DFT results

HSE06 hybrid DFT run on wurtzite BeO in P63mc, P on Be's site, charge +3 (remark: from a small supercell, whose images affect the defect strongly; the force constants are rough) finished: stretching force constant between P and O (the 4 nearest O) = 31.0 eV/Å²